DFT results

- CrIr7 (Fm-3m), Co substituting for Cr, 1 in 4: HSE06 DOS within ~0.4 eV of E_F 0.587 states/eV per atom, spin polarization near the Fermi level 13.45 %, highest spin moment of any atom 2.892 Bohr magnetons
- TiNb2Si5Ge (C2): PBEsol longitudinal sound velocity v_l (polycrystalline) 7.890 km/s, v_t (polycrystal) 4.910 km/s, elastic-constant Debye temperature T_D 661.5 K